When Sn<sub>2</sub>HfF<sub>8</sub> (C2/m, monoclinic) is calculated with r2SCAN and r2SCAN+rVV10, the ε<sub>s</sub> is 12.8.
We ran r2SCAN on scheelite-type BiAsO<sub>4</sub> and found that its ε<sub>s</sub> is 33.2.
We ran r2SCAN+rVV10 and HSE06 on Cu2(OH)3Cl (P21/m) and found that its ε<sub>s</sub> is 6.9.
When cubic RuTe<sub>2</sub> is calculated with r2SCAN, the ε<sub>s</sub> is 24.2.
When SiO<sub>2</sub> (C2/m, monoclinic) is calculated with r2SCAN (remark: has imaginary modes), the ε<sub>s</sub> is 3.2. In the lab, SiO2 (amorphous) shows a static permittivity of 3.9 (298 K).
When CdBaPF (P4/nmm, tetragonal) is calculated with r2SCAN, the ε<sub>s</sub> is 17.0.
We ran r2SCAN and r2SCAN+rVV10 on GaLa<sub>5</sub>Se<sub>8</sub> (I-4, tetragonal) and found that its ε<sub>s</sub> is 29.9.
When SnZrO<sub>4</sub> (Cmmm, orthorhombic) is calculated with r2SCAN, the ε<sub>s</sub> is 18.4.
We ran r2SCAN on Na<sub>3</sub>MgC<sub>2</sub>O<sub>6</sub>Cl (Fd-3, cubic) and found that its ε<sub>s</sub> is 5.6.
When CsYZnSe3 (Cmcm) is calculated with r2SCAN and r2SCAN+rVV10, the ε<sub>s</sub> is 10.2.
When La3GaOS5 (Pnma) is calculated with r2SCAN, the ε<sub>s</sub> is 19.1.
When AgAlS<sub>2</sub>O<sub>8</sub> (C2/m, monoclinic) is calculated with r2SCAN, the ε<sub>s</sub> is 7.5.
We ran r2SCAN and r2SCAN+rVV10 on CuC6N2H4SCl (Ima2) and found that its ε<sub>s</sub> is 6.0.
When ordered Ga<sub>0.5</sub>Al<sub>0.5</sub>PS<sub>4</sub> (P222, orthorhombic) is calculated with r2SCAN and r2SCAN+rVV10, the ε<sub>s</sub> is 5.2.
We ran r2SCAN+rVV10 and HSE06 on Co(CH<sub>4</sub>N<sub>2</sub>S)<sub>2</sub>(SCN)<sub>2</sub> (P-1, triclinic) and found that its ε<sub>s</sub> is 6.0.
We ran r2SCAN and r2SCAN+rVV10 on CdLuCsTe<sub>3</sub> (Cmcm, orthorhombic) and found that its ε<sub>s</sub> is 11.8.